Compound & System & Functional & Remark & Result \\
\hline
thermal NiCl$_2$–SiH$_2$I$_2$ ALD of NiSi onto a NiSi(010) slab terminated by both Ni and Si (axes b < a < c) & doses: 10 Pa for 2 s then 100 Pa for 10 s, with 5 s purges & a mean-field microkinetic model on optB88-vdW//rev-vdW-DF2 (worse than guessing on published processes) & this model missed its lab check; growth may be false or begin too cold, as the functionals may put it too far downhill; growth from the precursor alone may be false; some by-products' volatility is assumed; saturation is unsure, as dense layers rebuild the surface; no growth of NiSi, with solid NiCl2 favoured & net growth per cycle (GPC) of Ni at 100 °C 0.00 atoms/nm²; net growth per cycle (GPC) of Si at 100 °C 0.00 atoms/nm² \\
thermal ALD of Ni on Ni(111) from Ni(dmap)2, then N2O & doses: 10 Pa for 2 s then 100 Pa for 10 s, with 5 s purges, dmap: 1-dimethylamino-2-propoxide & a mean-field microkinetic model on optB88-vdW//rev-vdW-DF2 (worse than guessing on published processes) & this model missed its lab check; the model has no sink for the precursor's carbon, so any that stays limits growth; unlimited, CVD-like growth from an endless supply of gas, with solid C favoured & net growth per cycle (GPC) of Ni at 300 °C 50 atoms/nm²; net growth per cycle (GPC) of Ni at 400 °C 87 atoms/nm² \\
Ni(acac)2/purge/AlH(CH$_3$)$_2$/purge sequence for thermal NiAl ALD on the Al/Ni-terminated NiAl(110) substrate & doses: 10 Pa for 2 s then 100 Pa for 10 s, with 5 s purges, acac: acetylacetonate & a mean-field microkinetic model on optB88-vdW//rev-vdW-DF2 (worse than guessing on published processes) & this model missed its lab check; the model has no sink for the precursor's carbon, so any that stays limits growth; saturation is unsure, as dense layers rebuild the surface; the cycles deposit an excess of the co-reactant's metal, off the film's composition, with solid C favoured; the co-reactant alone keeps depositing its own metal & net growth per cycle (GPC) of Ni at 400 °C 0.37 atoms/nm² \\